B2GP-PLYP-D3(BJ)//ωB97X-D3(BJ) gives the capture of a free electron by vapor-phase Pt(CO)3 with dissociation to Pt(CO)2⁻ + CO (remark: not checked against measurements) a 0 K thermochemical limit for the reaction of 0.11 eV.

r2SCAN on HSE06 geometries gives O on C's site in C [Fd-3m] (charge -1, spin 1/2, about Cs symmetry, nucleus: C with 4 C at 1.53 to 1.55 Å, 2.32 Å from the atom with the most spin, mean of 2 alike) (remark: in a test radical the isotropic part was over 25% off the all-electron value) a ¹³C Fermi contact term a of 42.6 MHz and a ¹³C anisotropic hyperfine parameter b (A∥ = a + 2b) of 3.77 MHz.

HSE06 on r2SCAN geometries predicts that an O atom (bonded to 1 In, 2 Ga and 1 Zn at 1.93 to 2.21 Å) in amorphous oxide with a metal composition of In:Ga:Zn = 1:3:2 (no defects, quench #3) (remark: such values missed their lab check; a learned potential made the glass; the sign means little, as η is near 1) has a ¹⁷O C_Q of -2.87 MHz.

B2GP-PLYP-D3(BJ)//ωB97X-D3(BJ) predicts that H⁻ formation from gaseous ReH2 by electron-induced ion-pair dissociation, leaving ReH⁺ (remark: not checked against measurements; a ground state's spin is unsure) has a 0 K thermochemical limit for the reaction of 9.41 eV.

ωB97M-V/SMD//B3LYP-D4 gives the aqueous cleavage of the Si-Si bond of SiF3-SiH3 (a cluster model of silicon) by OH⁻ (3 further explicit waters, etchant at 1 mol/L, associative path) (remark: this method missed its lab check) a ΔG_RC relative to isolated reactants (T = 25 °C) of 38.8 kJ mol⁻¹, a Gibbs energy change from the separated reactants to the first intermediate (adduct) at 25 °C of 17.0 kJ mol⁻¹, a G_rel of intermediate 2 (adduct, 25 °C, reference: reactants at infinite separation) of -72.7 kJ mol⁻¹, a Gibbs energy of the third transition state relative to the separated reactants (Si-Si breaks, 25 °C) of -0.3 kJ/mol, a Gibbs free energy of intermediate 3 (bond cleaved, new group on the central atom) relative to the separated reactants at 25 °C of -17.3 kJ mol⁻¹ and a fourth transition-state free energy with respect to infinitely separated reactants (2 hydrogen transfers, 25 °C) of -12.9 kJ mol⁻¹.

LAK on r2SCAN geometries predicts that an O atom (bonded to 1 Ga and 3 Zn; 3.46 Å from the defect) at an O vacancy holding one H (charge +1; as H on metal; the missing O was bonded to 2 In and 1 Zn; nearest metals Zn at 2.1 Å, In at 2.1 Å, In at 2.1 Å, Ga at 3.0 Å and Zn at 3.5 Å) in amorphous InGaZnO4 quenched at 3 K/ps (remark: such values missed their lab check; a learned potential made the glass) has a ¹⁷O C_Q of 3.54 MHz.

r2SCAN + spin-orbit coupling + Boltzmann transport predicts that C15 ZrMo2 [Fd-3m] (remark: the same calculation in r2SCAN missed its lab check) has an electron mean free path λ at 295 K, from the ρλ product and the phonon-limited resistivity of 9.32 nm and a λ_e (current-weighted, T = 295 K) of 10.2 nm.

ωB97M-V//ωB97X-D3(BJ) predicts that the gas-phase dissociation CF3CH2CF3⁻ (rearranged) → CF3CH2CF2 + F⁻ (parent molecule: 1,1,1,3,3,3-hexafluoropropane) (remark: not checked against measurements; the ion is at best metastable) has an energy of dissociation at 0 K of 1.51 eV.

harmonic transition-state theory on r2SCAN+rVV10//rev-vdW-DF2 gives the reaction SiHN(C(CH3)(NCH(CH3)2))(CH(CH3)2)* → iPr-amd* + SiH* on Ni/Si-terminated NiSi(010) (axes b < a < c) (iPr-amd: N,N'-diisopropylacetamidinate) (remark: the same calculation in rev-vdW-DF2 missed its lab check on barriers) a log10 of the forward rate coefficient in s⁻¹ at 200 °C of 10.5, a log10 of the forward rate coefficient in s⁻¹ at 300 °C of 11.0, a log10 of the forward rate coefficient in s⁻¹ at 400 °C of 11.3 and a base-10 logarithm of the per-site reverse rate constant in s⁻¹ at 300 °C and unit coverages of 3.4.

PBEsol (partly with r2SCAN force constants) + T-matrix and Boltzmann transport gives silicon incorporated on the nitrogen sublattice (SiN) in boron nitride (BN) [F-43m] (charge state -1, free-carrier scattering neglected, defect concentration 1 × 10²⁰ cm⁻³) (remark: the same calculation in r2SCAN missed its lab check on dopants that give free carriers; the defect's scattering is probably a little low) a lattice thermal conductivity reduction at room temperature of 44 % and an additional thermal resistivity at room temperature of 0.89 m K/kW.

HSE06 (relaxed in HSE06) gives H interstitial in 2:1:1 (In:Ga:Zn) amorphous In-Ga-Zn oxide (averaged across sites) (remark: a learned potential made the glass; not checked against measurements; the RPA puts such levels lower in energy) a thermodynamic transition level (+1/-1) below E_C (only the hydride considered at q = -1) of -0.99 eV.

RPBE on rescaled r2SCAN geometries predicts that N at a vacancy trap on the Al sublattice of titanium aluminide (TiAl) [P4/mmm] (N coordinated by 1 Al and 4 Ti) (remark: not checked against measurements; run without spin, though r2SCAN would give the crystal moments) has a binding energy of interstitial nitrogen to the vacancy excluding ZPE (positive for attraction) of 0.74 eV and a N–vacancy binding energy (relative to interstitial N, positive for attraction, with r2SCAN ZPE correction) of 0.74 eV.

optB88-vdW//rev-vdW-DF2 predicts that the CH2CHC(O)CHCC adsorbate on Rh(211) (remark: the same calculation in rev-vdW-DF2 missed its lab check) has a formation energy referenced to gas-phase CH4, H2O and H2 of 5.95 eV.

PBEsol ΔSCF on r2SCAN+rVV10 geometries predicts that a Cl atom (in Cl3Hf; bonded to Hf) of the adsorbed product of the step HfCl4 → HfCl3* + Cl* on pristine β-Ga2O3(010) (0.73 nm⁻² coverage) (remark: its lab check passed, but had no case like this; the surface is metastable, as it has a lower form; the product may have lower forms) has a Cl 2p3/2 BE (vs. E_vac of the adsorbate-free surface, one-point calibration to experiment) of 205.20 eV.

HSE06 at r2SCAN's lattice predicts that a pair made of arsenic on a lattice site and oxygen at an interstitial site (As_Si–O_i) in diamond cubic silicon (charge +1, Cs symmetry, local vibrational mode: the 2nd highest of 2, mostly of atoms other than the defect's O) has a harmonic vibrational frequency (64-site supercell, single k-point) of 645 1/cm.

optB88-vdW//r2SCAN+rVV10 gives the reaction O-H* + SiH3Cl → O-SiH2Cl* + H2 on non-crystalline Al2O3 with 7.2 surface OH groups per square nanometer (1.11 nm² surface unit cell) (remark: r2SCAN+rVV10 missed its lab check on barriers; a higher saddle may lie on the way; includes a surface proton's move; one patch of a glass that a learned potential made; other bonds change too; the slab has a lower form) an activation energy E_a referenced to the adsorbed state of 1.05 eV.